First-principles data

* C₁₆H₁₄CoN₄O₂S₂ [P1̄]: r²SCAN+rVV10 magnetization M 0.00 μB per atom
* Mo2 Pd3 [I4/mmm]: r2SCAN average Bader volume of Mo 13.9 Å^3, average Bader volume of Pd 15.6 Å^3
* In2 Se3 Te1 Zn1 [P1]: r²SCAN + SOC VB spin splitting 0.00 meV, valence-band spin-splitting coefficient α 0.24 eV Å, conduction-electron spin splitting 0.00 meV, linear spin-splitting coefficient of the conduction band 0.32 eV Å
* UVSe3 [Pnma]: r2SCAN U 6d PDOS per atom integrated over occupied states 2.3, U 5f PDOS per atom integrated over occupied states 3.0, occupied U 5f band center relative to the valence band maximum -0.92 eV, V 3d PDOS per atom integrated over occupied states 3.8, occupied V 3d band center relative to the valence band maximum -1.51 eV, Se 4p PDOS per atom integrated over occupied states 4.5
* monoclinic V₆C₅ [C2/m]: r2SCAN minimum V–C interatomic distance 1.92 Å
* Ag1 Al1 Br2 Cl2 [P1]: r²SCAN+rVV10 E_above_hull 32 meV atom⁻¹, E_coh 3.30 eV per atom, calculated density 3.51 g/cm^3
* SrCrO4 [P21/c]: GW (G₀W₀@r²SCAN) calculated lowest direct bandgap 5.37 eV, quasi-particle pole strength at the valence band top 0.74, Z_CBM 0.75, calculated energy gap including spin-orbit interaction 5.32 eV, calculated min. direct gap (incl. SOC) 5.37 eV; vs measured: band gap 2.44 eV
* B1 Se3 V1 [R3̄]: r²SCAN+rVV10 magnetization M 0.22 μB per atom
* Ag3 Ba2 In4 Sn1 [P4̄m2]: r2SCAN formation energy per atom -0.41 eV per atom
* Ag4 Ba3 Sr4 [Immm]: r2SCAN ωp 2.43 eV, Fermi velocity vF (rms) 3.41 ×10⁵ m/s, ρ0λ product 30.8 ×10⁻¹⁶ Ω m², plasma frequency along the direction where it is lowest 2.20 eV, Drude plasma energy (maximum over directions) 2.62 eV, product of resistivity and electron mean free path along the most favourable axis 26.7 ×10⁻¹⁶ Ω m²
* Br2 Cl4 K2 Nb1 [C2/m]: r²SCAN+rVV10 Vzz(K) 0.45 ×10²¹ V/m², asymmetry parameter of the electric field gradient at K 0.43, K quadrupolar coupling constant CQ (absolute value) 0.657 MHz, highest nuclear quadrupole resonance frequency of potassium 0.338 MHz, Vzz(Nb) 11.6 ×10²¹ V/m², asymmetry parameter of the electric field gradient at Nb 0.52
* Mo3 Nb5 [P4/mmm]: r2SCAN colour parameter L* 82, color coordinate a* 1, b* value 0.00, CIELAB chroma 1